Calculated properties

With OFR2, we obtain for tetragonal Hf$_4$ScZn$_5$ (#123) a near-Fermi-level density of states (DOS, window half-width ≈ 0.2 eV) of 0.512 states/eV per atom.

Calculations on tetragonal Na$_2$RbSe$_4$Ta (#121) with BEEF-vdW yield a harmonic mean of the directional hole effective masses of 1.171 m_e.

With r2SCAN, we obtain for a neutral palladium-site vacancy (V$_{\mathrm{Pd}}$) (next to 4 Cu, 2 Hf and 6 Pd) in monoclinic Cu$_2$HfPd$_5$ (#12) (32-atom cell, chemical potentials of the pure elements) an E$_{form}$ of 1.94 eV.

With r2SCAN+SOC, we obtain for mercury on the gallium site (Hg$_{\mathrm{Ga}}$) (site 2 of 2) in tetragonal Ga$_6$MgZr (#123) (1 in every 24 substituted) a substitution energy E$_{sub}$ of 0.31 eV.

Calculations on rhombohedral Cu$_2$MgPdSc$_4$ (#166) with PET-OMAD-S (machine-learned potential) yield a min. optical phonon freq. at Γ (imag. as negative) of 52.68 cm-1.

Calculations on a (11$\bar{2}$0)-oriented surface of hexagonal BaIrO$_3$ (#186) (11.4 Å thick) with r2SCAN+D3(BJ) yield a surface formation energy of 0.90 J/m2.

Calculations on 3R β-CCuNS with HSE06 yield a theoretical largest spacing between adjacent energy levels near the Fermi level of 3.557 eV and a theoretical energy gap between occupied and unoccupied states of 3.557 eV. In the lab, it shows an optical gap of 3.6 eV (β, p-type, absorption edge at 345 nm, diffuse reflectance).

With r2SCAN, we obtain for gold on the manganese site (Au$_{\mathrm{Mn}}$) in tetragonal Ga$_2$MnO$_4$ (#82) (1 in every 5 substituted) a total spin magnetic moment of the cell of 19 μ_B and a max. atomic spin moment m$_s$ of 4.213 μ_B.

Calculations on cubic FMg$_2$N (#227) with HSE06 yield a theoretical energy gap of 2.19 eV.

With HSE06, we obtain for monoclinic AlCu$_2$InS$_4$ (#5) an energy at which optical absorption first reaches 10 per micrometre of 3.373 eV, a reflectance R at λ = 589 nm of 19.23 %, a 589 nm refractive index of 2.562, an extinction coefficient at 589 nm of 0.004, a 193 nm refractive index of 2.887 and an extinction coefficient at 193 nm of 1.279.

Calculations on lithium on the magnesium site (Li$_{\mathrm{Mg}}$) (site 1 of 2) in tetragonal Au$_4$HfMg$_3$ (#123) (1 in every 12 substituted) with PBEsol yield a near-Fermi-level density of states (DOS, window half-width ≈ 0.4 eV) of 0.455 states/eV per atom.

With PBEsol, we obtain for monoclinic CdGa$_6$Hf$_3$Hg$_2$ (#12) a near-Fermi-level density of states (DOS, window half-width ≈ 0.4 eV) of 0.330 states/eV per atom and an E$_{mix}$ (ref. HfHgGa$_2$ and HfCdGa$_2$, both P4/mmm) of -0.163 meV/atom.

Calculations on a neutral sulfur-site vacancy (V$_{\mathrm{S}}$) (next to 2 Ti and 1 Zr) in a sheet of S$_6$TiZr$_2$ (27-atom cell, chemical potentials of the pure elements) with r2SCAN yield an E$_{form}$ of 2.11 eV.

With HSE06, we obtain for the (110) surface of CaYAgAl (F-43m) (10.2 Å film) a theoretical energy gap of 0.00 eV.

Calculations on a (111)-oriented film of Mn$_3$Rh (around 8 angstroms thick, outermost manganese swapped out for iridium) with HSEsol yield a theoretical energy gap of 0.00 eV.

With PBEsol, we obtain for the (001) surface of SrAg2AlSe4 (I222) (11.7 Å film) a surface formation energy of 0.37 J/m2.

With SevenNet-0 (machine-learned potential), we obtain for a neutral nitrogen-site vacancy (V$_{\mathrm{N}}$) (site 1 of 2) in trigonal C$_3$Hf$_8$N$_3$S$_2$ (#164) (48-atom cell, chemical potentials of the pure elements) an E$_{form}$ of 2.97 eV.

Calculations on monoclinic AgAu$_3$In (#15) with r2SCAN-L yield a near-Fermi-level density of states (DOS, window half-width ≈ 0.4 eV) of 0.284 states/eV per atom.

With LDA, we obtain for trigonal In$_3$Ir$_2$ (#164) a formation energy of -0.07 eV atom⁻¹.

With r2SCAN+D3(BJ)+SOC, we obtain for a (101)-oriented surface of tetragonal Ag$_4$Sn (#87) (10.6 Å thick) a theoretical energy gap of 0.00 eV.

Calculations on a (101)-oriented surface of tetragonal CoRh (#123) (10.5 Å thick) with BEEF-vdW yield a work function Φ of 5.14 eV.

Calculations on gallium on the germanium site (Ga$_{\mathrm{Ge}}$) (site 1 of 2) in tetragonal Ge$_2$NbO$_8$Y (#119) (1 in every 8 substituted) with PBEsol (remark: doubtful: the moment doesn't fit the electron count, so bands are partly filled on this k-mesh) yield a total spin magnetic moment of the cell of 0.871 μ_B and a max. atomic spin moment m$_s$ of 0.035 μ_B.

Calculations on a neutral Ar interstitial in Zr6MnS2 (P31m) (27-atom cell) with PBEsol yield a maximum host-atom displacement Δr$_{max}$ of 0.572 Å.

Calculations on a (010)-oriented surface of orthorhombic Ga$_4$PdPtSc$_2$ (#38) (10.6 Å thick) with r2SCAN yield a near-Fermi-level density of states (DOS, window half-width ≈ 0.2 eV) of 0.516 states/eV per atom.